| Compound | Symmetry | Case | Theory | Remark | Result |
|---|---|---|---|---|---|
| HfC | Fm-3m | diffusion of interstitial Mg | r2SCAN | not checked against measurements | migration barrier in all three dimensions 1.62 eV; highest saddle-point energy along the Mg diffusion path relative to bulk Mg 9.31 eV |
| OH-terminated amorphous InGaZnO<sub>4</sub> (6.9 OH nm⁻²) | - | band of the Ga-O stretch of O bonded to Ga and Si (mixed with the symmetric Si-C stretch of CH3 bonded to Si; Si-O stretch of O bonded to Ga and Si; one mode per cell) at the reacting site before the step O-H* + O-SiMe2(NMe2)* → (O)2SiMe2* + HNMe2 (earlier: SiMe2(NMe2)2 binds at O-H and loses NMe2 as HNMe2), in-plane cell area of 1.2 nm² | r2SCAN+rVV10 | such values missed their lab check in r2SCAN+rVV10; one small patch, and a learned potential made the glass | harmonic frequency ω 521 cm-1; vibrational wavenumber in the harmonic approximation with hydrogen exchanged for deuterium 491 cm-1 |
| Bi solute at the Σ9 (111)/(-1-15)[1-10] asymmetric tilt GB in fcc Cu | - | one impurity atom per 1.00 nm² | PBEsol | the same calculation in r2SCAN missed its lab check | impurity segregation energy from substitutional solution in bulk copper, energetically most favourable site (negative if bound) -1.02 eV |
| gaseous PClBr2 | - | name: dibromochlorophosphine | G0W0@ωB97X-D3(BJ)//ωB97X-D3(BJ) | - | E<sub>B</sub> of occupied level 7 (numbered from the HOMO, degenerate levels grouped) 13.8 eV; E<sub>B</sub> of occupied level 8 (numbered from the HOMO, degenerate levels grouped) 14.5 eV; E<sub>B</sub> of occupied level 9 (numbered from the HOMO, degenerate levels grouped) 14.9 eV; E<sub>B</sub> of occupied level 10 (numbered from the HOMO, degenerate levels grouped) 19.4 eV |